Relaxed structures from a DFT study of the gas-phase protolysis SiH2Cl2 + CH3C(O)OH → SiHCl2OC(CH3)(O) + H2

They can include metastable forms and fragments. Learned potentials proposed many of the starting structures.

A free molecule (2 C, 2 Cl, 4 H, 2 O and 1 Si atoms, singlet), relaxed in ωB97X-D3(BJ):
11
pbc="F F F"
C -1.789 -0.12 -0.908
H -2.761 -0.328 -0.446
H -1.8 0.871 -1.385
H -1.569 -0.86 -1.691
C -0.71 -0.154 0.136
O -0.863 -0.343 1.316
O 0.53 0.064 -0.388
Si 1.83 0.08 0.655
H 1.918 -1.138 1.464
Cl 3.441 0.195 -0.573
Cl 1.773 1.733 1.822
